First-principles data

r2SCAN+SOC run on Ti5Pt3Ni2Ge5 (space group No. 5) finished: calculated widest gap near the Fermi level = 0.690 eV, calculated gap between filled and empty levels = 0.690 eV
hybrid DFT (HSE06) run on K2CuP (space group No. 63) finished: calculated widest gap near the Fermi level = 1.896 eV, calculated gap between filled and empty levels = 1.896 eV
OFR2 run on hexagonal YGaO3 (space group No. 185) finished: calculated widest gap near the Fermi level = 3.139 eV, calculated gap between filled and empty levels = 3.139 eV
OFR2 run on ordered W0.4Mo0.6Se2, Ta_Mo center (site 3 of 3) in a sheet, 11.1% Ta finished: calculated widest gap near the Fermi level = 1.381 eV, calculated gap between filled and empty levels = 0.000 eV